Computed values

1. Y3Sc3RuBi2 (space group P31m), Cd substituting for Bi, 1 in 6: DFT-r2SCAN unit-cell parameter a 7.928 Å, c-axis length 4.220 Å, ⟨d<sub>NN</sub>⟩ (dopant site, 9-fold coordination) 3.158 Å, per-atom volume change ΔV/V<sub>0</sub> -0.565 %
2. Zn2SiSe4 (space group I-42d): optPBE-vdW calculated band-gap energy 1.4 eV
3. LaRuGe3 (space group I4mm): HLE17 density of states within about 0.4 eV of the Fermi energy 0.629 states/eV per atom
4. Zr15C10N2O3 (space group P-1), far pair: r²SCAN+SOC density of states within about 0.4 eV of the Fermi energy 0.285 states/eV per atom
5. Sr<sub>2</sub>Rh, (111)-oriented film, about 8 Å thick, with Ca for the outermost Sr: DFT-HSE06 (remark: doubtful: this k-mesh is coarse for a metal) electron work function 2.7 eV
6. orthorhombic KSrNb<sub>2</sub>O<sub>6</sub> (space group No. 65), nitrogen dopant on an oxygen site (site 1 of 2), 1 in 18: AM05 density of states within about 0.4 eV of the Fermi energy 0.155 states/eV per atom
7. SrZnRhSn2 (space group P4/nmm), (100) surface, 4.6 Å film: WC (remark: doubtful) density of states within about 0.2 eV of the Fermi energy 0.528 states/eV per atom
8. orthorhombic RbCu<sub>2</sub>Br<sub>3</sub> (space group No. 63), iodine dopant on a bromine site (4-fold site), 1 in 12: DFT-HSE06 unit-cell parameter a 10.21 Å, b 13.17 Å, c-axis length 5.426 Å, per-atom volume change ΔV/V<sub>0</sub> 1.367 %
9. monoclinic CaMgAuAl (space group No. 12), (001) face, 22.7 Å film: optPBE-vdW calculated band-gap energy 0.0 eV
10. PuAs (space group Fm-3m): SevenNet-0 (machine-learned potential) cell volume per atom 25 Å³ per atom
11. tetragonal Nb<sub>2</sub>In<sub>5</sub> (space group No. 127), (100) face, 10.0 Å film: DFT-r2SCAN density of states within about 0.2 eV of the Fermi energy 0.795 states/eV per atom
12. Sc2GeTe4 (space group I-4m2), (100) surface, 5.8 Å film: HSEsol electron affinity χ 3.9 eV